First-principles data

At the hybrid DFT (HSE06) level, orthorhombic Ag4Al3GaZr4 [Imm2] shows a calculated bandgap of 0.00 eV. At the DFT (r2SCAN) level, orthorhombic AlTiZn [Immm] shows a calculated bandgap of 0.00 eV. According to DD-r2SCANH+SOC, rhombohedral ordered K0.2Na0.8F [R-3m] has a calculated bandgap of 12.59 eV. At the r2SCAN+D3(BJ)-ATM level, KNaAsH [P3m1] (on the lattice of KNaPH) shows a calculated bandgap of 1.44 eV.